First-principles data

| Formula | Space group | System | Theory | Remark | EA [eV] |
|---|---|---|---|---|---|
| Sn2Se3 | Pnma | (001) surface, 7.1 Å film | DFT-HSE06 | - | 4.51 |
| BaMgS2 | Pnma | (100) surface, 10.7 Å film | EV93 | - | 2.83 |
| zircon-type VTmO₄(110) surface | - | 7.5 Å thick layer | DFT-r2SCAN | doubtful: the cell isn't fully relaxed | 6.23 |
| Ta₂NiS₆ | C2/m | two-dimensional structure, 1L | HSE06+D3(BJ) | doubtful | 5.57 |
| CaPS₃ | - | two-dimensional structure | DFT-PBEsol | - | 4.33 |
| Sn₃O₄ | P2₁/c | two-dimensional structure, 1L | DFT (LDA) | - | 2.63 |
| LaScO3 | P21/m | (001) surface, 19.2 Å film | DFT-PBEsol | - | 1.87 |
| CsSnSb | P63mc | (11-20) surface, 9.0 Å film | DFT-HSE06 | - | 2.59 |